hydrogen-terminated Si(001) 2×1 surface, band of the Ge-H stretch of GeH bonded to three Si (one mode per cell) at the reacting site before the step BH3(g) + H* → BH2* + H2(g) (at a surface Ge atom next to Si), 2.4 nm² supercell by r2SCAN+rVV10 (remark: not checked against measurements; this method's intensities are noisy on Si and Ge, and weak ones by twofold or more) -> out-of-plane IR intensity per cell 26 km/mol
α-cristobalite SiO2(101) surface with 4.9 single silanol groups per nm², band of the O-H stretch of OH bonded to Hf and Si (one mode per cell) at the reacting site after the step Hf-O-H* + SiH3(NiPr2) → Hf-O-SiH3* + HNiPr2 (earlier: HfCl4 binds at O-H and loses Cl as HCl, then H2O replaces the grafted group's Cl with OH, releasing HCl (three times)), 1.6 nm² supercell by r2SCAN+rVV10 (remark: not checked against measurements; the product may have lower forms) -> out-of-plane IR intensity per cell 14 km/mol